Computed values

At the HISS level, the B(Si)-Cuᵢ complex in alpha-quartz SiO₂ (spin magnetic moments of 1 and 0 μB in charge states -1 and -2, respectively, metastable in charge state -1) (remark: it has rearranged away from the named sites; one charge is never the lowest (negative U); such barriers missed their lab check, and real ones can be far lower) shows a classical electron capture barrier at charge -1 from the configuration coordinate diagram of 1.73 eV and a Marcus activation energy for electron capture by the defect in charge state -1 of 1.11 eV.

At the DFT-r2SCAN level, an O atom (bonded to 2 Ga and 1 Zn; 3.31 Å from the defect) at interstitial H (charge +1; as a hydroxyl; nearest metals In at 2.6 Å, In at 2.6 Å, In at 2.6 Å, Zn at 2.7 Å and Zn at 3.0 Å) in a-InGaZnO₄ model prepared by cooling at 3 K/ps (remark: not checked against measurements; a learned potential made the glass; without the cell's charged background, about 0.2 eV higher per unit of positive charge; with the core hole its sign may differ) shows an initial-state O 1s core-level binding energy shift relative to the O average in the defect-free film of -0.02 eV and a change in the atom's initial-state O 1s binding energy on introducing the defect of 0.09 eV.

According to DFT-HSE06, substitutional As on the Ga site near the interface of In₀.₅Ga₀.₅As grown pseudomorphically on InP(001) (5.2 Å into the In₀.₅Ga₀.₅As from interface 1, site bonded to 4 As) (remark: one site in one model; this method missed its lab check) has an effective correlation energy U_eff at charge state +1 of 0.29 eV.

According to LAK on r²SCAN geometries, an O atom (bonded to 1 In, 1 Ga and 1 Zn; 2.63 Å from the defect) at an O vacancy (charge +2; the missing O was bonded to 3 In and 1 Zn; nearest metals In at 2.2 Å, In at 2.4 Å, In at 2.4 Å, Zn at 2.9 Å and Ga at 3.5 Å) in amorphous In-Ga-Zn-O (In:Ga:Zn = 2:1:1) (remark: such values missed their lab check; a learned potential made the glass; includes a lasting rearrangement of the glass) has a ¹⁷O quadrupolar coupling constant C_Q of 4.22 MHz.

At the RPBE ΔSCF on r²SCAN+rVV10 geometries level, a C atom (in C5H5; bonded to H and 2 C, and to 2 Mo of the surface; one of 4 alike) of the adsorbed product of the step CoCp2 → Co(C5H5)* + C5H5* on clean Mo(110) (at a coverage of 0.89/nm²) (remark: not checked against measurements; the product may have lower forms) shows a work-function-corrected C 1s binding energy shift vs. C with 4 bonded H neighbours in CH₄ vapour (Φ of the adsorbate-free surface added) of -2.10 eV.

At the transition-state theory on PBEsol level, a single Ge atom adsorbed on Ru(101̄0) (remark: the same calculation in r2SCAN+rVV10 missed its lab check on barriers) shows a jump rate per path in the next-easiest direction after the easiest at 25 °C of 5.3e-08 s⁻¹, a jump rate per path in the next-easiest direction after the easiest at 100 °C of 0.00048 s⁻¹, a jump rate per path in the next-easiest direction after the easiest at 250 °C of 16 s⁻¹ and a jump rate per path in the next-easiest direction after the easiest at 400 °C of 5000 s⁻¹.

At the r²SCAN-D4//rev-vdW-DF2 level, gaseous Os2(C5H4Me)2(CO)4 in the saturated vapor over solid Os2(C5H4Me)2(CO)4 (molecular solid, space group: P21/c, formula units per primitive cell: 2, packing: hypothetical, from the Ru analog) (remark: the same calculation in rev-vdW-DF2 missed its lab check on differences between like compounds; melting and decomposition are ignored; this method overstates metal-organics' vapor pressures, on average over tenfold) shows a mole fraction at the temperature giving a vapor pressure of 1 Torr of 1.

According to r²SCAN+rVV10, a free-standing (101) film of 8 cation layers cut from polar orthorhombic (Pca21) Hf0.5Zr0.5O2 (polar axis c, Hf and Zr in alternate planes, with 1 × (O added as a peroxide) on each face per 37 Å² cell) (remark: not checked against measurements; it may have no barrier to the lower form; only metastable) has a vacuum level step across the film (positive-polarization side minus negative-polarization side) of -2.21 eV.

According to transition-state theory with Eckart tunneling on r²SCAN-D4//ωB97X-D3(BJ), the gas-phase reaction Hf(MeCp)2(CH3)2 + cyclo[OSiH2OSiH2] → Hf(OSiH2OSiH2(cyclo[C(CH3)CHCHCHCH]))(MeCp)(CH3)2 (second reactant: a molecular model of a siloxane ring of two Si; surface modeled: silica) (remark: not checked against measurements; part of the path wasn't followed, so the barrier may be higher) has a log10 k_HPL at 100 °C (k in cm³/molecule/s) of -25.9, a log10 k_HPL at 200 °C (k in cm³/molecule/s) of -23.7, a log10 k_HPL at 300 °C (k in cm³/molecule/s) of -22.2 and a log10 k_HPL at 400 °C (k in cm³/molecule/s) of -21.1.

At the r²SCAN+rVV10//rev-vdW-DF2 level, the loss of one H atom from adsorbed CH₃C(C)C(C)CH₃ to the Al/Ru-terminated RuAl(110) surface, leaving CH₃C(C)C(C)CH₂* and H* (remark: the same calculation in rev-vdW-DF2 missed its lab check; the slab's lower magnetic state isn't used) shows an activation energy from the adsorbed reactant of 0.87 eV.

At the ωB97M-V/SMD//B3LYP-D4 level, F⁻-induced Si–C bond scission in Si(OH)₃–CH₃ (low-k SiCOH cluster model) in aqueous solution (extra explicit waters: 4, etchant: 1 M, mechanism: associative) (remark: this method missed its lab check) shows a largest free energy barrier at 25 °C measured from the reactants or any preceding minimum of 159.3 kJ/mol, a per-bond log10 TST rate (rate in s⁻¹) for 1 M etchant at T = 25 °C of -15.1 and a log_10 of the second-order transition-state theory rate constant per bond in M⁻¹ s⁻¹ (25 °C, dilute limit) of -15.1.

At the DFT-HSE06 level, Be on C's site next to Si on C's site in C (space group Fd-3m) (in its lowest form at each charge) (remark: the pair may not be bound) shows a formation energy relative to the unstrained crystal at -1.5% hydrostatic volume strain, charge -2, Fermi energy at the valence band edge of 555 meV, a formation energy relative to the unstrained crystal at +1.5% hydrostatic volume strain, charge -2, Fermi energy at the valence band edge of -548 meV, a strain-induced change in formation energy of the defect in charge state -2 with the Fermi level at the valence band maximum, most favourable orientation, (001) biaxial strain of -2% of 1008 meV, a strain-induced change in formation energy of the defect in charge state -2 with the Fermi level at the valence band maximum, most favourable orientation, (001) biaxial strain of +2% of -1795 meV, a change in defect formation energy at -1% strain under uniaxial stress along [110] for charge state -2, most favorable orientation, Fermi level at the VBM of 206 meV and a change in defect formation energy at +1% strain under uniaxial stress along [110] for charge state -2, most favorable orientation, Fermi level at the VBM of -455 meV.

At the ωB97M-V/SMD//B3LYP-D4 level, Ge-Si bond oxidation of the SiGe model cluster Ge(SiH₃)₂(OH)-SiH₃ by aqueous peroxyacetic acid/HF (concerted oxidation pathway, 3 extra explicit waters, 1 mol L⁻¹ pre-associated etchant) (remark: this method missed its lab check; ωB97M-V's barriers for Ge and SiGe are far above those from measured etch rates) shows a Gibbs energy of activation at 25 °C taken as the largest increase from the reactants or any preceding minimum on or off the reaction path of 76.3 kJ/mol and a log10 of the per-bond transition state theory rate in s⁻¹ at 25 °C with 1 M preformed etchant complex of -0.6.

According to DD-PBE0 on HSE06 geometries, Mg on Al's site next to Si on Al's site in theta-Al2O3 (space group C2/m) (charge +1, spin 1/2, on the Al site with 4 O at a mean 1.77 Å and the Al site with 6 O at a mean 1.93 Å, about C1 symmetry, nucleus: Al with 4 O at 1.73 to 1.83 Å, 1.83 Å from the atom with the most spin) (remark: HSE06, which gave the structure, may spread the hole too far) has a ²⁷Al quadrupolar coupling constant of 11.3 MHz and a spin density integrated over the atom's Voronoi cell of -0.004 electrons.

According to LC-ωPBE-D3(BJ)/SMD//B3LYP-D4, the reaction of In(OH)F(H₂O)–NHIn(OH)₂(H₂O) (model compound for InN) with HF and the H₃O⁺ ion that cleaves the In–N linkage in water (route starting with metal binding of the new group, in 1 M pre-associated etchant with 3 extra explicit solvent waters) (remark: this method missed its lab check; includes the metal's uptake of water; the metal may hold too few waters; forms with a further bridge, which can be much lower, were left out) has a free energy of the pre-reaction complex with respect to the isolated reactants at 25 °C of -107.1 kJ/mol, a Gibbs energy of the second transition state relative to the separated reactants (In-O forms, In-N breaks and H transfer, 25 °C) of -33.9 kJ/mol and a ΔG(separated reactants → product complex) at 25 °C of -142.4 kJ/mol.

At the r²SCAN ΔSCF on r²SCAN+rVV10 geometries level, a surface O atom (bonded to H and Zn; accepting an H bond from O; 0.7 Å above the adsorbate-free surface's top heavy atom) beside reacted H2O2 (split into HO2 (on Zn) and H (on O)) on hydroxylated wurtzite ZnO(0001) surface with 5.6 OH per nm² in bridge sites (at a coverage of 0.92/nm²) (remark: the slab has an unscreened polarization field; the slab's own field lowers the top's lines by roughly 0.2 eV against the substrate's; other products may be lower) shows an EB(O 1s) (adsorbate-free surface E_vac = 0, calibrated to one experimental line) of 534.23 eV, an O 1s binding energy shift relative to the substrate peak of 0.96 eV and a ΔBE_initial(O 1s) vs. substrate peak of -0.47 eV.

At the DD-PBE0 on HSE06 geometries level, the La(Hf)-W(Hf) complex in m-HfO₂ (charge -2, spin 3/2, about C1 symmetry, nucleus: Hf with 7 O at 2.06 to 2.19 Å, 3.2 Å from the atom with the most spin) shows a spin density integrated over the atom's Voronoi cell of 0.006 electrons.

At the binary-encounter-Bethe (BEB) theory on G0W0 levels//ωB97X-D3(BJ) level, gaseous Fe(CO)3(NMe3) (name: tricarbonyl(trimethylamine)iron) (remark: not checked against measurements) shows a total electron-impact ionization cross section Q_ion(8 eV) of 0.268 Å², a total electron-impact ionization cross section Q_ion(10 eV) of 0.976 Å², a total electron-impact ionization cross section Q_ion(12 eV) of 1.70 Å², a total electron-impact ionization cross section Q_ion(15 eV) of 3.03 Å², a total electron-impact ionization cross section Q_ion(20 eV) of 7.77 Å² and a total electron-impact ionization cross section Q_ion(30 eV) of 15.4 Å².

According to HSE06 on r²SCAN geometries, an O atom (bonded to 3 Ga; 3.58 Å from the defect) at interstitial H (charge -1; as a hydroxyl; nearest metals Ga at 2.5 Å, Zn at 2.7 Å, In at 2.7 Å, Ga at 3.0 Å and In at 3.0 Å) in amorphous In-Ga-Zn-O (In:Ga:Zn = 1:4:1) (remark: such values missed their lab check; a learned potential made the glass; it may ionize in a larger cell; metals trap two of the electrons, and in HSE06 such forms are almost never as stable as charge +1; includes a lasting rearrangement of the glass) has a ¹⁷O quadrupolar coupling constant C_Q of 5.98 MHz.

At the DFT-PBEsol level, polar orthorhombic Hf₀.₅Zr₀.₅O₂ (space group Pca2_1) with 3.12% of the cations replaced by Ca and 6.25% by Ta (fully relaxed, one Zr₁₅Hf₁₄Ta₂CaO₆₄ special quasirandom structure (SQS), single-domain, x_1 along the long axis and x_3 along P, with P referenced to fluorite) (remark: not checked against measurements) shows an e33 of -1.38 C/m², an e31 of -1.60 C/m², an e32 of -1.56 C/m², an e15 of -0.22 C/m² and an e24 of 0.77 C/m².

According to DFT-r2SCAN, a Ga atom (bonded to 4 O; 3.80 Å from the defect) at an O vacancy (charge 0; the missing O was bonded to 2 In and 1 Ga; nearest metals In at 1.7 Å, Ga at 1.8 Å, In at 2.6 Å, Zn at 3.7 Å and Ga at 3.8 Å) in amorphous In-Ga-Zn-O (In:Ga:Zn = 10:1:1) (remark: such values missed their lab check; a learned potential made the glass) has a ⁷¹Ga quadrupolar coupling constant C_Q of 15.1 MHz and an asymmetry parameter η of the electric field gradient tensor of 0.18.

According to DD-r²SCAN, the point defect Si(B) in h-BN (net magnetization 0 μB (q = +1), 1 μB (q = 0)) (remark: from an extrapolated curve; such values missed their lab check) has an energy released on relaxing charge state 0 from the equilibrium geometry of charge state +1 to its own of 2.60 eV.

According to DFT-r2SCAN, a metal with a share of the trapped electrons at interstitial H (charge -1; with two electrons trapped on metals) in amorphous InZnO_x (In/Zn = 1/5) (remark: such values missed their lab check, which had only other elements; a learned potential made the glass; most sites may ionize in a larger cell; most sites include a lasting rearrangement of the glass; most sites are probably less stable than at charge +1) has a ¹¹⁵In C_Q magnitude (mean of 14 In sites) of 262 MHz, an unsigned quadrupolar coupling C_Q of the ¹¹⁵In nucleus, lowest value among 14 sites where the species is In of 115 MHz, an upper end of the range of ¹¹⁵In C_Q magnitudes at 14 indium sites of 408 MHz, a 1σ variation over 14 In sites in the unsigned ¹¹⁵In NMR quadrupolar coupling C_Q of 98 MHz, a mean abs(C_Q) of ¹¹⁵In bonded to 3 O (7 sites) of 322 MHz and a mean abs(C_Q) of ¹¹⁵In bonded to 4 O (6 sites) of 198 MHz.

According to DFT-r2SCAN, the Al(Ga)-v(O) complex in beta-Ga₂O₃ (O site: 3-fold Ga coordination, mean distance 1.91 Å, Ga site: 6-fold O coordination, mean distance 2.00 Å, net moment 0 μB (q = +2) and 1 μB (q = +1), metastable geometry for q = +2) (remark: one charge is never the lowest (negative U); the pair isn't bound at some charges; one vibration describes it poorly; from an extrapolated curve; such values missed their lab check) has a Huang–Rhys factor in charge state +1, starting from the geometry of charge state +2 of 90.

At the DFT-r2SCAN level, I trapped at a vacancy in W (space group Pm-3n) (the lowest of the inequivalent W sites, vacancies in equilibrium, under 1 bar of I2, if no compound forms) (remark: not checked against measurements) shows a common logarithm of the equilibrium I-to-host atom ratio in solid solution at 100 °C of -75.0, a common logarithm of the equilibrium I-to-host atom ratio in solid solution at 400 °C of -43.7 and a common logarithm of the equilibrium I-to-host atom ratio in solid solution at 800 °C of -29.1.

At the HSE06 at r²SCAN's lattice level, the Ga(As)-N(As) complex in cubic GaAs (charge -1, Cs symmetry, local vibrational mode: the 3rd highest of 3) (remark: the cell may be too small) shows a harmonic vibrational frequency (64-site supercell, single k-point) of 439 cm⁻¹.

According to DFT-r2SCAN, an In atom (with a share of the trapped electrons; neighbours O at 2.15, 2.22, 2.23 and 2.55 Å; nearest metal In at 3.05 Å; 1.82 Å from the defect) at an O vacancy with one H 4.3 Å away (charge -1; as H on metal; the missing O was bonded to 2 In and 1 Ga; the metals nearest to the vacant site are In at 1.8 Å, In at 2.0 Å, In at 2.2 Å, In at 2.3 Å and In at 3.8 Å) in amorphous InGaO_x (In/Ga = 2/1) (remark: not checked against measurements; a learned potential made the glass; it may ionize in a larger cell; metals trap two of the electrons, and in HSE06 such forms are almost never as stable as charge +1; without the cell's charged background, about 0.2 eV higher per unit of positive charge; with the core hole its sign may differ) has an initial-state In 1s core-level binding energy shift relative to the In average in the defect-free film of 0.65 eV and a change in the atom's initial-state In 1s binding energy on introducing the defect of 0.14 eV.

According to DFT-HSE06, Ti_Al with added H near the a-Al₂O₃/a-InGaZnO₄ interface (z = 1.3 Å into amorphous Al₂O₃, with z = 0 at interface 1) (remark: one site in one model; the passivant doesn't stay bonded at the defect; its depth differs with its charge; not checked against measurements) has a ΔE_pass relative to H₂ molecules, EF at mid-gap of a-InGaZnO₄ (negative = exothermic) of -1.71 eV.

At the r²SCAN+rVV10 with HSE06 band edges level, the point defect Hf(Sb) in orthorhombic Sb₂Se₃ (space group Pnma, No. 62) (4c site, 5 selenium neighbours, average distance 2.84 Å, chemical potentials fixed at the pure-element values) (remark: not checked against measurements) shows a formation energy with the Fermi level at midgap of -2.90 eV and a lowest-formation-energy charge state at midgap of 1 e.

According to RPBE//r²SCAN+rVV10, the reaction Al(acnac)2* + F* + Hacnac(g) → Al(acnac)3* + HF(g) (acnac = 4-iminopent-2-en-2-olate) at the added Al atom (originally bonded to 5 F) on α-AlF₃ (011̄2) surface with one additional AlF₃ unit on it (1.92 nm² surface cell) (remark: not checked against measurements; a state may be metastable; crowded by its periodic images) has a reaction energy of the ligand uptake step of 1.48 eV.

At the RPBE//rev-vdW-DF2 level, MoF₆(a) → MoF₅(a) + F(a) on Si-terminated Mo₃Si(110) predosed to a coverage of 7.4 Cl atoms/nm² (surface cell area 1.35 nm²) (remark: the layer rearranges into a higher form than its reference, and a lower one may exist; the reactant is unbound in this method, so this means little; the top lies below the separated reactants or products) shows an activation energy from the adsorbed reactant of -0.01 eV.

According to rev-vdW-DF2, a single Y adatom on bare β-Si3N4(0001) (remark: the same calculation in r2SCAN+rVV10 missed its lab check on barriers; the adatom is metastable, as it's lower once it enters or rearranges the surface; it may sink or react before it hops; the surface is metastable, as it has a lower form) has a ΔE_hop, easy direction of 1.747 eV.